Simulation summary

Compound  Case  Functional  Remark  Precursor-state adsorption energy before reaction (negative = bound) [eV]  Overall reaction energy, from the separated reactants to the product [eV]
chlorine-terminated Ge(001)-2×1 surface  reaction GeH2(g) + Cl* → GeH2Cl* (insertion in a surface bond) at a surface Sn atom next to Ge, in-plane supercell area 2.56 nm²  ωB97M-V//r2SCAN+rVV10  not checked against measurements  -1.24  -2.16